Simulation summary

With optPBE-vdW, we obtain for tetragonal SrCu<sub>2</sub>Te<sub>2</sub> (space group I4/mmm) an orientationally averaged effective hole mass (harmonic average) of 0.473 m₀.
With PBEsol+D3, we obtain for monoclinic InAlBP<sub>3</sub> (space group Cm) an orientationally averaged effective hole mass (harmonic average) of 0.280 m₀, an arithmetic mean of the Voigt and Reuss shear moduli of 54.43 GPa, a polycrystalline Young's modulus (Hill) of 137.4 GPa, a Poisson's ratio ν<sub>H</sub> in the Hill approximation of 0.262 and an estimated Vickers hardness (empirical correlation) of 8.220 GPa.
Calculations on Cs2Na3LiSbAs (space group Pm) with r²SCAN+D3(BJ) yield an orientationally averaged effective hole mass (harmonic average) of 0.856 m₀.
Calculations on monoclinic Cu<sub>2</sub>MgSiSeSTe<sub>2</sub> (space group Cm) with rVV10+U yield an orientationally averaged effective hole mass (harmonic average) of 0.438 m₀, an arithmetic mean of the Voigt and Reuss shear moduli of 21.38 GPa, a polycrystalline Young's modulus (Hill) of 56.29 GPa, a max. Γ phonon freq. (computed cell) of 412.6 1/cm, a Poisson's ratio ν<sub>H</sub> in the Hill approximation of 0.316 and a longitudinal acoustic velocity (polycrystalline average) of 4.191 km s⁻¹.
Calculations on cubic CsRbKBi (space group F-43m) with DFT-PBEsol (remark: doubtful) yield an orientationally averaged effective hole mass (harmonic average) of 0.656 m₀.
With DFT-r2SCAN, we obtain for K6Au2IBr3 (space group C2) an orientationally averaged effective hole mass (harmonic average) of 3.259 m₀.
Calculations on orthorhombic ordered Rb<sub>0.5</sub>K<sub>0.5</sub>AuSe<sub>0.75</sub>S<sub>0.25</sub> (space group Imm2) with DFT-r2SCAN yield an orientationally averaged effective hole mass (harmonic average) of 0.848 m₀, a max. Γ phonon freq. (computed cell) of 320.7 1/cm and an E<sub>mix</sub> (ref. RbKAu<sub>2</sub>S<sub>2</sub> and RbKAu<sub>2</sub>Se<sub>2</sub>, both Amm2) of 2.966 meV/atom.
With DFT (LDA), we obtain for CaAl2Te4 (space group P4/nbm) an orientationally averaged effective hole mass (harmonic average) of 0.488 m₀.